First-principles data

Crystal & Symmetry & Method & Result \\
\hline
MgPt7Sb2P2 & I4/mmm & DFT-r2SCAN & P 3p electron count per atom (filled states) 3.5; mean energy of the filled phosphorus 3p states measured from the Fermi level -4.85 eV \\
SnZnTi6 & P-6m2, no. 187 & DFT-r2SCAN & Re(ε) at 633 nm -1.3; Im(ε) at 633 nm 24 \\
Ga2Ca5P6 & Pbam, no. 55 & DFT-r2SCAN & c-axis hole effective mass 0.23 m0; hole effective mass along the b axis 1.7 m0; a-axis hole mass m_h,a 47 m0 \\
Cu2K4SbAs & Amm2, no. 38 & DFT-r2SCAN & r²SCAN energy gap without spin-orbit interaction 1.30 eV \\
Sn4Ga3CaBa2 & P-4m2, no. 115 & DFT-r2SCAN & ΔE_f -0.5 eV/atom \\
BaP2 & Pc, no. 7 & r2SCAN+rVV10 & ΔE_f -1.0 eV/atom \\
BiSnCa & Cmcm, no. 63 & r2SCAN+rVV10 & average volume per atom 29 Å^3/atom \\
UCrB4 & Pbam & DFT-r2SCAN & avg. Bader vol. (U) 16.6 Å3; avg. Bader vol. (Cr) 9.2 Å3; avg. Bader vol. (B) 8.3 Å3 \\
SrZnHf2N4 & Cmcm & r2SCAN shifted to the HSE06 gap & calculated onset energy in excess of the band gap E_g 0.52 eV; direct absorption onset at α = 10 μm⁻¹ 3.10 eV; linear absorption coefficient (direct transitions, 589 nm) 1.1 per μm; ideal solar cell efficiency η (thickness L = 0.5 μm, direct absorption) 15.8 % \\
Al2Ir2CoTi2Mg & P-4m2, no. 115 & DFT-r2SCAN & V_zz(Mg) 0.22 ×10²¹ V/m²; EFG asymmetry parameter η at the Mg site 0.00; size of the Mg NMR quadrupolar coupling C_Q 1.04 MHz; position of the highest-frequency peak in the magnesium NQR spectrum 0.312 MHz; V_zz(Ti) -1.26 ×10²¹ V/m²; EFG asymmetry parameter η at the Ti site 0.76 \\
Ni3P & Pnma, no. 62 & DFT-r2SCAN & imaginary dielectric function ε_2 (interband only) at 0.5 eV 67; imaginary dielectric function ε_2 (interband only) at 0.75 eV 51; imaginary dielectric function ε_2 (interband only) at 1 eV 37; imaginary dielectric function ε_2 (interband only) at 1.25 eV 30; imaginary dielectric function ε_2 (interband only) at 1.5 eV 27; imaginary dielectric function ε_2 (interband only) at 2 eV 16 \\
SrPt2Ga2 & I4/mmm & DFT-r2SCAN & 400–700 nm absorption cross section per volume of a sphere in water in the small-particle limit 25 μm²/μm³; 700–1350 nm absorption cross section per volume of a sphere in water in the small-particle limit 4.7 μm²/μm³ \\
FeRaCl4 & I4122, no. 98 & DFT-HSE06 & calculated min. direct gap 3.72 eV; calculated E_g^SOC 3.64 eV \\
HfCs3F7 & Cm, no. 8 & r2SCAN+SOC & energy separation of the spin-split valence bands 0.00 meV; conduction-band spin splitting Δ_c 0.00 meV \\
NbTaB3 & Cmcm, no. 63 & DFT-r2SCAN & ρλ figure of merit along the worst transport axis 14.2 ×10⁻¹⁶ Ω m² \\
CoNa4TeO6 & P2/c, no. 13 & r2SCAN+U & bulk/shear modulus ratio 1.56; compressional wave velocity 5.77 km s⁻¹; transverse speed of sound 3.39 km s⁻¹; Debye sound velocity v_D 3.76 km s⁻¹; Debye characteristic temperature 494 K; minimum phonon thermal conductivity 1.4 W/mK \\